According to r²SCAN+U, Ge2NiO8Sr3 [P-3m1] has an electron effective mass in the ab plane of 3.8 m0. According to r²SCAN+rVV10, Li2AgThCl8 (lithium silver thorium chloride) [P-1] has an effective mass of electrons at an angle of 7° to [1−10] of 5.3 m0, an effective mass of electrons at an angle of 15° to [11−1] of 8.8 m0 and an effective mass of electrons at an angle of 3° to [111] of 42 m0. According to r²SCAN+rVV10, AsF12LiXe3 [P2_1] has an effective mass of electrons at an angle of 20° to [10−1] of 2.0 m0, an effective mass of electrons at an angle of 20° to [101] of 2.6 m0 and an effective mass of electrons along the crystallographic b axis of 24 m0. At the r²SCAN+rVV10 level, C10H6AgNO2 [C2/c] shows an effective mass of electrons along the crystallographic b axis of 3.4 m0, a m_e* (5° from a*) of 4.3 m0 and an effective mass m_n* for electrons 5° away from the c axis of 11 m0. At the r²SCAN+rVV10 level, Rb2NpPu2Se6 [C2/m] shows an effective mass of electrons along the crystallographic b axis of 4.0 m0 and an electron effective mass along [100] of 4.6 m0. At the r2SCAN level, Sr4Rh2ZrO9 (strontium rhodium zirconium oxide) [P321] shows an electron effective mass in the ab plane of 35 m0 and an electron effective mass along the c axis of 3.2 m0. At the r²SCAN+U level, FeO6TeZn2 [P1] shows an effective mass of electrons at an angle of 26° to [011] of 0.29 m0, an effective mass of electrons at an angle of 12° to [11−1] of 0.30 m0 and an effective mass of electrons at an angle of 21° to [101] of 0.31 m0. At the r2SCAN level, B4Be3Li6O12 [P-1] shows a m_e* at 7° from the (010) plane normal of 0.56 m0, an electron effective mass m_e* at 4° from a of 0.86 m0 and an effective mass m_n* for electrons 15° away from the c axis of 1.0 m0. According to r2SCAN, BaBrHO [Pnma] has an effective mass of electrons along the crystallographic b axis of 0.35 m0, an electron effective mass along the c axis of 0.43 m0 and an electron effective mass along [100] of 0.44 m0. According to r2SCAN, Bi2MgO4 (bismuth magnesium oxide) [C2/m] has a m_e* (6° from a*) of 0.33 m0, an effective mass of electrons along the crystallographic b axis of 0.40 m0 and an effective mass m_n* for electrons 6° away from the c axis of 1.3 m0. According to r2SCAN, SmDy2YN4 [P2/m] has an effective mass of electrons along the crystallographic b axis of 0.18 m0 and a conduction-band effective mass normal to that direction of 0.19 m0. According to r²SCAN+rVV10, C7H15B10CoS2 [P-1] has an electron effective mass along [11−1] of 34 m0.